Calculated properties

Q: What does harmonic transition-state theory on RPBE//rev-vdW-DF2 give for the reaction Mo((CH3)3CN)2(N(CH3)2)(NH2)* → Mo((CH3)3CN)2(HN(CH3)2)(NH)* on Mo/N-terminated β-Mo2N(001)?
A: The log10 of the forward rate coefficient in s⁻¹ at 200 °C is -2.2, the log10 of the forward rate coefficient in s⁻¹ at 300 °C is 0.7, the log10 of the forward rate coefficient in s⁻¹ at 400 °C is 2.7 and the common logarithm of the rate constant of the back reaction in s⁻¹ at 300 °C is 10.3.

Task: estimate the r2SCAN+rVV10 result for the clean Ti(0001) surface with adsorbed CH3CO2H (coverage 0.84 per nm², reacted: split into C2H3O (on Ti) and OH (on Ti), 1 C-O bond opened) (remark: this method missed its lab check; the slab's magnetism is unchecked; the slab's magnetism is probably much exaggerated; other products may be lower).
Answer: reactive adsorption energy relative to the gas-phase molecule (negative = exothermic) -6.10 eV

Task: estimate the r2SCAN+rVV10 result for the reaction Ru(PhEt)(Et-chd) → C16H21Ru* + H* (by C-H scission; Ru(PhEt)(Et-chd) = (1-ethyl-1,4-cyclohexadiene)(ethylbenzene)ruthenium) on OH-terminated a-WO3 (4.1 OH/nm²) as a model for tungsten native oxide (1.46 nm² cell) (remark: not checked against measurements; one patch of a glass that a learned potential made; the path runs on past a lower product).
Answer: reaction energy to the adsorbed products, relative to the separated reactants 0.08 eV

Task: estimate the r2SCAN with a full core hole result for an O atom (neighbours Ga at 1.84 Å (which has 4 O), In at 2.09 Å (5 O), In at 2.14 Å (6 O)) in amorphous oxide with a metal composition of In:Ga:Zn = 5:1:3 (defect-free, quenched sample 2, 1 eV broadening, energy scale calibrated to ZnO's measured peak) (remark: not checked against measurements; a learned potential made the glass).
Answer: O K-edge absorption cross section at the 1st of 3 peaks 1.15 Mb, O K-edge absorption cross section at the 2nd of 3 peaks 0.95 Mb and O K-edge XANES peak cross-section (peak 3 of 3) 0.63 Mb